Computed values

Q: What does ωB97M-V/SMD//B3LYP-D4 with no outer waters give for aqueous-phase [Pt(CH₂N₅)(OH)(H₂O)₂] (square planar, singlet, ligand bound by 1 ring N; ligand, in any protonation state: 5-aminotetrazolate)?
A: The intrinsic atomic orbital charge on Pt is 0.84 e, the intrinsic atomic orbital charge on the 5-aminotetrazolate ligand is -0.63 e, the mean intrinsic atomic orbital charge per water ligand is 0.17 e, the intrinsic atomic orbital charge on the hydroxide ligand is -0.55 e and the intrinsic atomic orbital charge on the most positive H is 0.448 e.

Task: estimate the ωB97M-V/SMD//B3LYP-D4 with no outer waters result for [PtCl(OH)₃]2- (solvent: water) (S = 0 state in square-planar geometry).
Answer: intrinsic atomic orbital charge on Pt 0.72 e, intrinsic atomic orbital charge on the Cl ligand -0.67 e, mean intrinsic atomic orbital charge per hydroxide ligand -0.68 e and intrinsic atomic orbital charge on the most positive H 0.368 e